Calculated properties

crystal  case  functional  remark  result
the gas-phase ion-pair formation e⁻ + IrH(PF3)3 → IrH(PF3)2⁺ + PF3⁻ + e⁻  -  PBE0-D3(BJ)//ωB97X-D3(BJ)  not checked against measurements  thermodynamic threshold energy at 0 K 10.41 eV
Mn-doped tetragonal (P42/nmc) HfO₂ with Mn on 3.12% of cation sites and compensating vacancies on 1.56% of O sites  stress-free, one quasi-random Hf31MnO63 cell  r²SCAN+rVV10  -  crystal volume per cation-sublattice site 33.02 Å^3; overall spin moment of the cell obtained from a parallel-spin initial guess 5 Bohr magnetons
180° domain wall on the (112̄0) plane in wurtzite Al₀.₆₆₇Y₀.₃₃₃N  the armchair inversion boundary, one random arrangement of 240 sites  r²SCAN+rVV10  -  mean Al bond length inside a domain 1.935 Å; mean Y bond length inside a domain 2.255 Å; average aluminum bond length at the domain wall 1.925 Å; average yttrium bond length at the domain wall 2.265 Å
a Si dangling bond (backed by two Si and one O) near the interface of HfSiO4 on Si(001)  0.6 Å into the Si from interface 2, the lower (001) face of Si against HfSiO4  HSE06  one site in one model; a nearby site is lower; a lower state of another sort isn't counted; this method failed its lab check  Hubbard U of the defect level, U_eff, with q = 0 as the middle charge state 0.77 eV
amorphous In-Ga-Zn-O (In:Ga:Zn = 1:1:2)  Zn atom (bonded to 5 O; to 4 O without the defect; 3.99 Å from the defect) at interstitial H (charge -1; as H on metal; nearest metals Ga at 1.6 Å, Zn at 1.9 Å, Zn at 2.3 Å, In at 3.0 Å and Zn at 3.2 Å)  HSE06 on r²SCAN geometries  such values missed their lab check; a learned potential made the glass; usually not the lowest form at this charge; includes a lasting rearrangement of the glass  C_Q (e²qQ/h) of ⁶⁷Zn -26.9 MHz
the gas-phase protolysis WO2Cl2 + N2H4 → WO2(NH2NH)Cl + HCl  -  ωB97X-D3(BJ)  -  ΔS_rxn at 298 K and 1 bar -16.7 J/(mol K); ZPE contribution to the enthalpy of reaction -11.3 kJ/mol
reaction acac* + HI* → Hacac* + I* on Ru(0001)  Hacac: acetylacetone (enol), acac: acetylacetonate  harmonic transition-state theory on optB88-vdW//rev-vdW-DF2  the same calculation in rev-vdW-DF2 missed its lab check on barriers; a lower minimum lies just before the saddle  common logarithm of the rate constant of the forward reaction in s⁻¹ per site, at 200 °C and unit coverages 12.5; common logarithm of the rate constant of the forward reaction in s⁻¹ per site, at 300 °C and unit coverages 12.4; common logarithm of the rate constant of the forward reaction in s⁻¹ per site, at 400 °C and unit coverages 12.3
(001)-oriented polar orthorhombic Hf₀.₅Zr₀.₅O₂ (space group Pca2_1) between short-circuited oxygen-terminated IrO₂(100) electrodes  8 cation planes thick, ordered alloy, rutile IrO2 strained to fit the film, abrupt single-domain model, polarization counted from cubic fluorite, polarized from bottom to top, with one O moved from the film's outermost layer into the electrode at the top interface, one per 79 Å², neutral cell  r²SCAN+rVV10  not checked against measurements; an electrode reconstructed; an unfinished lab check has two electrodes in the wrong order; the film became distorted at an interface  energy cost of moving the O atom from the film into the electrode 5.30 eV